Compound & Space group & Case & Method & Remark & Result \\
\hline
the gas-phase dissociative electron attachment e⁻ + SiMe2(NCO) → SiMe(NCO) + CH3⁻ & - & - & ωB97M-V//ωB97X-D3(BJ) & not checked against measurements & thermochemical threshold E$_{th}$(0 K) 2.25 eV \\
β-Si3N4(0001) with 6.0 NH2 and 6.0 NH per nm² & - & reaction N-SiH2I* + H → N-SiHI* + H2 (hydrogen abstraction by a radical; following N-H* + SiH2I2 → N-SiH2I* + HI; the grafted Si is bonded to one NH of the surface), 1.50 nm² cell & r²SCAN+rVV10 & no other adsorption site was searched & zero-point vibrational energy (ZPVE) correction to the adsorption energy prior to reaction 0.02 eV \\
reaction Mo((CH3)3CN)2(HN(CH3)2)(N(CH3)2)N* → Mo((CH3)3CN)2(N(CH3)2)N* + HN(CH3)2* on Mo/N-terminated β-Mo2N(001) & - & - & r²SCAN+rVV10//rev-vdW-DF2 & this method puts whole depositions too far uphill; the program warned about an electronic state & ΔE$_{r}$ (each adsorbed species calculated separately) -1.49 eV \\
ferroelectric LiNbO$_{3}$ & R3c & Sn on the Li site & DD-RSH-CAM & a charge may not be stable & ZPL energy for hole capture by the +2 charge state 4.91 eV; relaxation energy for hole capture in charge state +2 0.79 eV; average vibrational quantum for hole capture by a center of charge +2 97 meV; lower-bound estimate of the Huang–Rhys parameter S for hole trapping in charge state +2 8.1; classical barrier for nonradiative hole capture in charge state +2 5.41 eV; luminescence band maximum for radiative capture of a hole by the defect with charge +2 4.12 eV \\
Si$_{0.5}$Ge$_{0.5}$(100)-(2×1) slab with one H adsorbed on each atom of the surface dimers & - & Si2H6 adsorbed, cell footprint 1.22 nm² & transition-state theory on ωB97M-V//r²SCAN+rVV10 & not checked against measurements; one random arrangement of the alloy & log10 of the rate constant for non-dissociative desorption in s⁻¹ at 150 °C 10.9; log10 of the rate constant for non-dissociative desorption in s⁻¹ at 250 °C 11.8; log10 of the rate constant for non-dissociative desorption in s⁻¹ at 350 °C 12.4; log10 of the rate constant for non-dissociative desorption in s⁻¹ at 450 °C 12.8 \\
ZnInGaO4 & R3m & Fe on Zn's site, ordered model, charge +2, 4 unpaired electrons & DFT-r2SCAN & - & on-site force constant of Fe along the softest direction 20.4 eV/Å²; intermediate principal value of the onsite force-constant tensor Φ$_{ii}$ of the iron atom 20.4 eV/Å²; Fe self-force constant along the stiffest principal axis 28.0 eV/Å² \\
amorphous phase of In-Ga-Zn-O with 2:1:1 cation stoichiometry & - & In atom (with a share of the trapped electrons; neighbours O at 2.13, 2.16, 2.17 and 2.39 Å; nearest metal Zn at 2.88 Å; 1.91 Å from the defect) at an O vacancy (charge 0; the missing O was bonded to 2 In and 2 Zn; nearest metals Zn at 1.6 Å, In at 1.9 Å, In at 2.2 Å, Zn at 2.4 Å and In at 3.5 Å) & LAK ΔSCF on r²SCAN geometries & not checked against measurements; a learned potential made the glass & indium 3d core-level binding energy minus its mean value in the film without defects 0.07 eV \\
dried non-crystalline SiO$_{2}$ featuring exposed, strained Si sites and free OH groups at an areal density of 1.4 nm⁻² & - & RuO4 adsorbed, 1.45 nm² supercell, gas pressure 10 Pa & transition-state theory on r²SCAN+rVV10 & not checked against measurements; one patch of a glass that a learned potential made; the slab has a lower form & log10 θ$_{eq}$ of the intact molecule at 250 °C, neglecting reactions -5.0 \\
TiN(111), with a full layer of O in the places of the next N, and H on one O in three & - & reaction O-H* + HfCl4 → O-HfCl3* + HCl (first ligand exchange), cell cross-section 0.93 nm² parallel to the surface & RPBE//r²SCAN+rVV10 & not checked against measurements & precursor-state adsorption energy before reaction (negative = bound) 0.20 eV; overall reaction energy, from separated reactants to separated products 0.01 eV; energy of the adsorbed products relative to the separated reactants, before desorption -0.02 eV; desorption energy of the gas-phase product 0.03 eV \\
rutile cell of 8 TiO$_{2}$ formula units with substitution of 1 Zn for Ti and 2 F for O & - & lowest-energy config. found, stress = 0, SG C2/m, ideal rutile axes a ≤ b & PBEsol on r²SCAN+rVV10 geometries & not checked against measurements & avg. O Born effective charge (BEC, aa component) -2.77 e; average O Born charge Z* parallel to b -2.77 e; site-averaged BEC of O along c -3.47 e; avg. F Born effective charge (BEC, aa component) -1.76 e; average F Born charge Z* parallel to b -1.76 e; site-averaged BEC of F along c -1.68 e \\
bare Mo(110) & - & reaction SiH3(NiPr2) → SiH3* + NiPr2* (SiH3(NiPr2) = (diisopropylamino)silane) at a full inhibitor layer of butanethiol (bound by BuSH → C4H9S* + ½ H2; 5.9 per nm²), 1.54 nm² cell, gas at 10 Pa & transition-state theory on rev-vdW-DF2//r²SCAN+rVV10 & not checked against measurements; a structure isn't fully relaxed; from a constrained structure, not a true saddle; the inhibitors move aside, over an unknown barrier; with estimated vibrations & base-10 logarithm of the unimolecular rate constant from the adsorbed state in s⁻¹ at 250 °C -46.7 \\
gas-phase abstraction TS connecting the reactants AlCl₃ + SiH₃ to the products AlCl₂ + SiH₃Cl & - & doublet pathway & ωB97X-D3(BJ) & - & d(Al–Cl) of the breaking bond 2.37 Å; Mayer bond index of the breaking Al···Cl bond 0.53; forming Si–Cl bond length 2.19 Å; Mayer bond order of the developing silicon–chlorine bond 0.81 \\